Calculated properties

Compound & Symmetry & Method & Shortest Lu–O bond length [Å] & Shortest Pu–O bond length [Å] \\
\hline
LuPu$_{2}$O$_{4}$ & Fd$\bar{3}$m & r²SCAN+U & 2.11 & 2.45 \\